DFT results

formula & symmetry & method & remark & ΔH$_{mix}$ relative to Na$_{2}$O (P$\bar{3}$m1) and K$_{2}$O (P$\bar{3}$m1) [meV per atom] \\
\hline
trigonal KNa$_{7}$O$_{4}$ & No. 156 & optB86b-vdW & doubtful: it includes the strain energy of another functional's geometry & -5.127 \\